| Compound | Theory | Remark | E_form using CH4 gas and H2 gas as references [eV] |
|---|---|---|---|
| Ru(0001) with adsorbed cyclo-CH2CH2CHCHCH | optB88-vdW//rev-vdW-DF2 | the same calculation in rev-vdW-DF2 missed its lab check | 3.62 |